Calculated properties

MACE-MPA-0 (machine-learned potential) run on trigonal CuPt₂SrSi₂ in P3̄m1, #164, (101̄0) face, 3.6-Å-thick slab finished: γ_surf = 1.32 J m⁻²
HSE06 hybrid DFT run on YHfP2 in R-3m, (11-20) surface, 3.8 Å film (remark: doubtful: it includes the strain energy of another functional's geometry) finished: γ_surf = 1.41 J m⁻²